DFT results

## LiNbIrAl in P-42m, +1.6% biaxial strain in the (100) plane, other dimensions held
r²SCAN results
mean nearest-neighbour (NN) spacing: 2.640 Å
minimum first-shell coordination distance d$_{min}$ of Al: 2.628 Å
maximum distance from Al to its first-shell neighbors: 3.168 Å